PET-MAD-S 1.6 (machine-learned potential) gives AgCd4 (space group I4/m) a bulk modulus of 64 GPa. PET-OMAD-S+D3(BJ) (machine-learned potential) predicts that GeHgS (space group Pmmn) has a bulk modulus of 39 GPa. DFT-PBEsol predicts that Ga2SSe2 (space group I41md) has a bulk modulus of 27 GPa. SevenNet-l3i5 (machine-learned potential) predicts that Al2BiP (space group R-3m) has a bulk modulus of 67 GPa.